DFT results

Task: estimate the HSE06 on r2SCAN geometries result for an interstitial Cr atom in amorphous hydrogenated silicon nitride, a-SiN:H, containing 20 at.% H (mean of per-cell minimum-energy sites) (remark: not checked against measurements; the glass is a bond-switching model; the guest binds to a flaw of the glass in some cells).
Answer: E(3+/2+) - E_VBM 0.09 eV and E(2+/0) - E_VBM 2.20 eV

Task: estimate the HSE06 hybrid DFT result for the C_O–V_O center in alpha-Al₂O₃ (net magnetization 0 μB (q = +2), 1 μB (q = +1), metastable geometry for q = +2) (remark: a lower electronic state was found; such values missed their lab check).
Answer: E_rel (q = +2, from the q = +1 geometry) 1.41 eV and E_rel (q = +1, from the q = +2 geometry) 3.35 eV

Q: What does HSE06-D3(BJ)//r2SCAN+rVV10 give for the reaction Al(OH)2* + F* → AlF(OH)2(g) at the added Al atom (originally bonded to 5 F) on α-AlF₃(01-12) with an added AlF₃ monomer (1.92 nm² slab cell) (remark: not checked against measurements)?
A: The etch product desorption energy is 3.98 eV.

Task: estimate the DFT (PBEsol) result for polar orthorhombic (Pca21) Hf₀.₂₅Zr₀.₇₅O₂ with Al on 12.5% of the cation sites and compensating vacancies on 3.12% of the O sites (0 GPa, Zr₂₁Hf₇Al₄O₆₂ quasirandom supercell, single configuration, single domain, 1-axis on the long axis, 3-axis on the polarization vector as defined from cubic fluorite) (remark: not checked against measurements; a more distorted form of the stress-free polar phase is lower).
Answer: d31 -4.2 pm/V, d32 -2.4 pm/V, d15 -3.3 pm/V and d24 7.7 pm/V

Task: estimate the r2SCAN meta-GGA result for a metal with a share of the trapped electrons at an O vacancy holding one H (charge -1; with two electrons trapped on metals) in a-InGaZnO (In:Ga:Zn = 5:1:6) (remark: such values missed their lab check; a learned potential made the glass; most sites may ionize in a larger cell; most sites are probably less stable than at charge +1).
Answer: average absolute value of e²qQ/h (C_Q) for ⁶⁷Zn at 11 such sites occupied by zinc 18.0 MHz, smallest absolute ⁶⁷Zn NQCC (C_Q) of 11 sites with Zn in that position 7.9 MHz, maximum absolute nuclear quadrupole coupling constant C_Q of zinc-67 among 11 sites where that atom is zinc 33.5 MHz, 1σ variation over 11 Zn sites in the unsigned ⁶⁷Zn NMR quadrupolar coupling C_Q 8.7 MHz, mean absolute ⁷¹Ga quadrupolar coupling constant C_Q over 5 sites where that atom is Ga 26.6 MHz and min abs(C_Q) of ⁷¹Ga for 5 sites with Ga as that atom 10.8 MHz

Q: What does HSE06 on r2SCAN geometries give for an In atom (neighbours O at 2.03, 2.18, 2.19, 2.20, 2.23 and 2.28 Å; nearest metal Ga at 3.11 Å; 4.41 Å from the defect) at an O vacancy with one H 3.7 Å away (charge 0; as H on metal; the missing O was bonded to 2 In and 1 Ga; the metals nearest to the vacant site are In at 2.0 Å, Zn at 2.2 Å, Zn at 2.6 Å, Zn at 2.7 Å and Ga at 2.9 Å) in amorphous InGaZnO4 (cooled at 270 K/ps) (remark: not checked against measurements; a learned potential made the glass; it may ionize in a larger cell; this method's Ga and In couplings were 30 to 70% too small in two measured radicals; the isotropic part lacks core polarization)?
A: The ¹¹⁵In Fermi contact hyperfine coupling is 105 MHz, the principal ¹¹⁵In hyperfine coupling constant of least magnitude is 102 MHz, the principal ¹¹⁵In hyperfine coupling constant of intermediate magnitude is 102 MHz and the largest-magnitude principal value of the ¹¹⁵In hyperfine tensor is 111 MHz.

Task: estimate the r2SCAN on HSE06 geometries result for the C_O–F_O center in HfZrO₄ (Pc, monoclinic) (polar orthorhombic phase, Hf and Zr in alternate (001) planes, charge 0, spin 1/2, on the O site with 1 Hf and 2 Zr at a mean 2.11 Å and the O site with 2 Hf and 2 Zr at a mean 2.19 Å, about C1 symmetry, nucleus: O with 2 Zr at 2.00 to 2.19 Å and 1 Hf at 2.16 Å, 2.81 Å from the atom with the most spin) (remark: this charge is never the stable one; in a test radical the isotropic part was over 25% off the all-electron value).
Answer: ¹⁷O isotropic hyperfine coupling constant -8.83 MHz and A_dip(¹⁷O) (A∥ = A_iso + 2A_dip) -3.35 MHz

Q: What does r2SCAN+rVV10 give for the etch step (*GeH)(*Si)2Si(OH) + HF(g) + H2O(g) → (*GeH)(*Si)SiF(OH) + *SiH + H2O(g) (HF breaking the Si-Si back bond, with H2O as the proton's relay) on Si₀.₅Ge₀.₅(100) surface with OH on the Si atom and H on the Ge atom of every dimer, on alternating sides of the dimer row (Si site, nearest neighbors before the step: O 1.66 Å, Si 2.35 Å, Si 2.36 Å, Ge 2.47 Å, bond broken: 2.35 Å, cell area: 1.22 nm²) (remark: one random arrangement of the alloy; other bonds change too)?
A: The bond length d_Si–F in the product for the bond formed in the reaction is 1.61 Å and the bond length d_Si–H in the product for the bond formed in the reaction is 1.48 Å.